Simulation summary

Calculations on Ga substituting for Ti (3-fold site) in Ti8C5 (space group R-3m) (1 in 16) with PET-OMat-S (machine-learned potential) yield an energy of substitution of 1.69 eV. Calculations on a Mo substitutional on Ti in TiS (space group P-6m2) (1 out of 18) with PBEsol yield an energy of substitution of 2.16 eV. With LDA, we obtain for a Sr substitutional on Ba in TaBiBa2O6 (space group C2/m) (1 out of 8) (remark: doubtful: it includes the strain energy of another functional's geometry) an energy of substitution of 0.30 eV. Calculations on an Ag substitutional on Pt in PtMoHf2 (space group Fm-3m) (1 out of 8) with PET-OMat-S (machine-learned potential) yield an energy of substitution of 2.46 eV. With r2SCAN, we obtain for Cd substituting for Pd in Pd2B (space group Pnnm) (1 in 16) an energy of substitution of 1.28 eV. Calculations on a Zn substitutional on Sn (site 3 of 3) in Sn4Pt3La2Mg (space group C222) (1 out of 12) with HSE06 (remark: doubtful: it includes the strain energy of another functional's geometry) yield an energy of substitution of 0.86 eV. With N12, we obtain for a Ga substitutional on Zn (site 1 of 2) in monoclinic ZnAs2 (1 out of 16) (remark: doubtful: it includes the strain energy of another functional's geometry) an energy of substitution of 0.20 eV. With r2SCAN, we obtain for a Ni substitutional on Ru (8-fold site) in Ru4NbY3 (space group P4/mmm) (1 out of 16) an energy of substitution of -0.20 eV. With PBEsol, we obtain for a Ca substitutional on Sn in TiSn2O4 (space group P42/mbc) (1 out of 8) an energy of substitution of -3.25 eV. With PBEsol, we obtain for B substituting for C (site 3 of 3) in TaNbW2C3 (space group R3m) (1 in 12) an energy of substitution of -0.29 eV. Calculations on Br substituting for S in Cu2ZnSnSSe3 (space group P1) (1 in 4) with optB86b-vdW (remark: doubtful: it includes the strain energy of another functional's geometry) yield an energy of substitution of 0.41 eV. With PBEsol, we obtain for Ga substituting for Sn in Sn2Ge5Si5 (space group P-4m2) (1 in 4) an energy of substitution of -0.11 eV. With PBEsol, we obtain for a Zn substitutional on Pt in PdPt2Ti2 (space group P4/mbm) (1 out of 12) an energy of substitution of 1.30 eV. Calculations on Sn substituting for Cu in Cu2Al3 (space group P-3m1) (1 in 12) with SCAN (remark: doubtful: it includes the strain energy of another functional's geometry) yield an energy of substitution of 3.13 eV. Calculations on a Sb substitutional on P (site 2 of 4) in Ga3InP3As (space group Cm) (1 out of 12) with r²SCAN+SOC (remark: doubtful: it includes the strain energy of another functional's geometry) yield an energy of substitution of 0.87 eV. Calculations on N substituting for O (next to 1 Mn and 2 Ti) in TiMnO4 (space group P21/c) (1 in 24) with HSE06 yield an energy of substitution of 4.54 eV.